{"formula": "Ga2S3", "sg": "I41md", "case": "+1% uniaxial strain along [001]", "xc": "mTASK", "reciprocal of the direction-averaged inverse hole effective mass [mₑ]": 0.778}
{"formula": "CaGaAsO", "sg": "#186", "case": "shear strain of +1.5% between the [0001] and [1-100] directions", "xc": "r²SCAN", "reciprocal of the direction-averaged inverse hole effective mass [mₑ]": 0.235, "E_strained − E_unstrained [meV/atom]": 0.435, "stress in shear [GPa]": 0.492}
{"formula": "Mg2PbZn2Te5", "sg": "#160", "xc": "vdW-DF-C09", "reciprocal of the direction-averaged inverse hole effective mass [mₑ]": 0.837}
{"formula": "K3SbO4", "sg": "P-43n", "xc": "LDA", "remark": "doubtful", "reciprocal of the direction-averaged inverse hole effective mass [mₑ]": 8.001}
{"formula": "Ba2SrMoO6", "sg": "Fm-3m", "xc": "GGA-PBEsol", "remark": "doubtful", "reciprocal of the direction-averaged inverse hole effective mass [mₑ]": 1.897, "modulus of rigidity (Hill average) [GPa]": 30.18, "modulus of elasticity (Hill average) [GPa]": 83.26, "isotropic Poisson ratio (VRH)": 0.379}
{"formula": "WMo2Se6", "sg": "P-6m2", "case": "-1.5% biaxial strain in the (0001) plane", "xc": "r²SCAN", "remark": "doubtful", "reciprocal of the direction-averaged inverse hole effective mass [mₑ]": 1.356}
{"formula": "tetragonal CHN", "case": "pressurized to 2 GPa", "xc": "r²SCAN+D3(BJ)", "remark": "doubtful", "reciprocal of the direction-averaged inverse hole effective mass [mₑ]": 2.113}
{"formula": "MgCdZn2O4", "sg": "#160", "xc": "mBJ", "reciprocal of the direction-averaged inverse hole effective mass [mₑ]": 1.216}